According to HSE, a complex of a substitutional F impurity at the O site and a substitutional Al impurity at the Y site in cubic yttrium oxide (most favourable atomic arrangement for each defect charge) (remark: not checked against measurements) has a lowest principal value of the elastic dipole tensor for q = +1, E_F = E_VBM (positive = expansive) of -13.2 eV, a middle principal elastic dipole moment at charge +1, Fermi level at VBM (sign convention: positive expands the crystal) of -12.8 eV and a highest principal component of the elastic dipole tensor, P_max (charge state +1, Fermi level at the valence band maximum, positive for expansion of the host) of -9.5 eV.
At the rev-vdW-DF2 level, the band of the rock of CH3 bonded to Si (the highest in wavenumber of 3 such; 3 modes per cell) at the reacting site after the step Ge-H* + SiMe3(NMe2) → Ge-SiMe3* + HNMe2 on Ge(111), with one H on each top Ge atom (1.2 nm² cell) (remark: not checked against measurements; the product may have lower forms) shows an absolute IR intensity A per cell (E-field perpendicular to the surface) of 70 km/mol.
At the DD-PBE0 on HSE06 geometries level, a complex of a substitutional N impurity at the O site and a substitutional N impurity at the O site in A-lanthanum oxide (charge +3, spin 1/2, on the O site with 4 La at a mean 2.39 Å and the O site with 4 La at a mean 2.39 Å, about Ci symmetry, nucleus: La with 6 O at 2.34 to 2.71 Å and 1 N at 2.98 Å, 2.98 Å from the atom with the most spin, mean of 2 alike) (remark: the isotropic part lacks core polarization) shows an isotropic HFCC for lanthanum-139 of -3.56 MHz and a ¹³⁹La dipolar hyperfine term A_dip (A∥ = A_iso + 2A_dip) of 0.24 MHz.
According to RPBE//rev-vdW-DF2, H2 adsorbed on the N(CH3)2-precovered (4.3 nm⁻²), Al/Sc-terminated Al3Sc(111) surface (lateral cell area: 1.16 nm²) (remark: the same calculation in rev-vdW-DF2 missed its lab check on clean surfaces) has an adsorbate binding energy (negative = attractive) of -0.08 eV.
According to PBE0-D3(BJ)//ωB97X-D3(BJ), the gas-phase dissociative electron attachment e⁻ + BMe3(PMe3) → BMe2(PMe3)⁻ + CH3 (remark: not checked against measurements) has a thermodynamic energy threshold E_thr at 0 K of 3.86 eV.
According to optB88-vdW//rev-vdW-DF2, the reaction Hf(NH2)Cp2Cl2* → HfCp2Cl2* + NH2* on Hf/N-terminated HfN(100) (remark: this method puts whole depositions too far uphill; an adsorbate's ring lies on the surface, and has nearly left its metal) has a ΔE_rxn (species adsorbed separately) of 0.83 eV.
According to rev-vdW-DF2, CuH adsorbed on Al/Cu-terminated θ-CuAl2(101) has a minimum adsorbate–surface Cu–Al distance of 2.43 angstrom, a shortest adsorbate-surface Cu-Cu bond length of 2.51 angstrom, a minimum adsorbate–surface H–Al distance of 1.78 angstrom and a Cu-H bond length of the adsorbed species of 1.63 angstrom.
According to ωB97M-V//ωB97X-D3(BJ), the gas-phase dissociative ionization e⁻ + S(OtBu)2 → S(OtBu)⁺ (as loosely held pieces) + OtBu + 2 e⁻ (remark: not checked against measurements) has a thermodynamic energy threshold E_thr at 0 K of 10.66 eV.
At the HSE level, a complex of a substitutional Mn impurity at the Ga site and a substitutional Mg impurity at the Ga site in wurtzite gallium nitride (most favourable atomic arrangement for each defect charge) (remark: not checked against measurements) shows a relaxation volume for q = +1, E_F at the VBM of 1.4 Å^3, a relaxation volume ΔV_rel of the +1 charge state, Fermi energy at the conduction band edge of 7.5 Å^3, a ∂E^f/∂ε_biax, (001) plane, tensile ε > 0, q = +1, E_F = VBM of -66 meV/% and a formation energy change per unit tensile strain under [100] uniaxial stress, q = +1, E_F at the valence band maximum of -22 meV/%.
At the LAK ΔSCF on r²SCAN geometries level, a Zn atom (with a share of the trapped electrons; neighbours O at 1.99, 2.00 and 2.12 Å; nearest metal Ga at 2.43 Å; 2.71 Å from the defect) at interstitial H (charge -1; as a hydroxyl; nearest metals Zn at 2.4 Å, Zn at 2.6 Å, Zn at 2.7 Å, Zn at 2.7 Å and Zn at 2.7 Å) in amorphous Ga-Zn mixed oxide with a molar Ga-to-Zn ratio of 1:5 (remark: not checked against measurements; a learned potential made the glass; metals trap two of the electrons, and in HSE06 such forms are almost never as stable as charge +1; includes a lasting rearrangement of the glass; without the cell's charged background, about 0.2 eV higher per unit of positive charge) shows a Zn 2p core-level shift (CLS) from the mean Zn binding energy in the pristine film of -0.12 eV.
According to r²SCAN, Ca-doped tetragonal (P42/nmc) Hf0.75Zr0.25O2 with Ca on 6.25% of cation sites and compensating vacancies on 3.12% of O sites (zero external stress, random alloy modelled by one Hf23Zr7Ca2O62 SQS) (remark: the same calculation in r2SCAN+rVV10 missed its lab check; the tetragonal cell is distorted, and is tetragonal only on average; linear only in small fields) has an orientationally averaged static dielectric constant, clamped cell of 31.7, a lowest principal static dielectric constant at constant strain of 27.0, an intermediate principal low-frequency dielectric constant at constant strain, ionic plus electronic of 28.9 and a largest eigenvalue of the static dielectric tensor at fixed strain of 39.1.
At the r²SCAN level, a (100) slab of BaTiO3 (barium titanate) [No. 99] (tetragonal perovskite structure, 15.9 Å slab, relaxed in the 1×1 cell, cut between atomic planes 1.99 Å apart, with Ti and O outermost on one side and Ba and O on the other, on the side cut with Ba and O outermost, for the Ba atom 0.05 Å below the outermost atom) (remark: in r2SCAN the structure is unstable, or nearly so, even before it's strained; may depend on the slab's thickness) shows a vertical shift from the bulk lattice site (positive towards the vacuum) of -0.10 angstrom, a lateral atomic relaxation from the bulk-truncated position of 0.01 angstrom, a q_Bader of 1.56 e and a shortest barium-oxygen distance of 2.7 angstrom.